Computed values

Within HSE, Cd1 Cu2 Ge1 S2 Se2 (No. 42) (remark: doubtful: it includes the strain energy of another functional's geometry) is found to have an energy of mixing from Cu2CdGeSe4 and Cu2CdGeS4 in the I-42m structure of 7.593 meV/atom.